First-principles data

Task: estimate the PET-MAD-S 1.6 (machine-learned potential) result for the (100) face of Fr2TaOCl5 (I4mm) (thickness t = 10.6 Å).
Answer: surface energy 0.16 J/m^2

Q: What does WC give for a film, in (11-20) orientation, of BaLaPd2Ga2 (t ≈ 9 Å, outermost Ga atoms replaced with Sn)?
A: The work function is 3.08 eV.

Task: estimate the hybrid DFT (HSE06) result for a Zn_{Bi}[0] center (4-fold site) in Ca2MgZnBi4 (I-4m2) (supercell size: 32 atoms, reference: pure elements) (remark: doubtful: it includes the strain energy of another functional's geometry).
Answer: defect formation enthalpy ΔHf 2.00 eV

Task: estimate the HSEsol result for Ti3Sn (Pm-3m).
Answer: density of states within about 0.4 eV of the Fermi energy 0.908 states/eV per atom

Task: estimate the BLYP result for an Ir_{Rh} center (8-fold site) in Rh3NiZn4 (P4/mmm) (1 out of 12) (remark: doubtful: it includes the strain energy of another functional's geometry).
Answer: substitution energy 0.42 eV

Q: What does DFT (PBEsol) give for the (10-10) face of MnAl5 (P6_322) (thickness t = 12.4 Å) (remark: doubtful)?
A: The density of states within about 0.2 eV of the Fermi energy is 0.557 states/eV per atom.

Q: What does r²SCAN+D3(BJ)+SOC give for delta′-dititanium nitride?
A: The density of states within about 0.4 eV of the Fermi energy is 0.454 states/eV per atom.

Task: estimate the DFT (r2SCAN) result for TiRuSi (Pnma).
Answer: a 6.123 Å, unit cell dimension b 3.975 Å and c-axis lattice parameter 7.112 Å